DFT results

- amorphous InGaZnO4 of low density (5.53 g/cm³), O atom (bonded to 1 In, 1 Ga and 2 Zn; 2.50 Å from the defect) at interstitial H (charge -1; as H on metal; nearest metals Ga at 1.6 Å, In at 2.5 Å, In at 2.5 Å, Zn at 2.6 Å and Ga at 2.6 Å): r²SCAN (remark: such values missed their lab check; a learned potential made the glass; usually not the lowest form at this charge) ¹⁷O quadrupole coupling constant (C_Q) 2.22 MHz, η (EFG) 0.75